{"formula": "BeCdSe4Ti", "sg": "I-4", "xc": "PBEsol", "energy of formation [eV/atom]": -0.69}
{"formula": "KO2Sm", "sg": "R-3m", "xc": "PBEsol", "energy of formation [eV/atom]": -2.57}
{"formula": "MnRh5", "sg": "P-3m1", "xc": "optPBE-vdW", "remark": "doubtful", "energy of formation [eV/atom]": -0.01}
{"formula": "Fe5Si", "sg": "P4/mmm", "xc": "PET-OMat-S (machine-learned potential)", "energy of formation [eV/atom]": -0.15}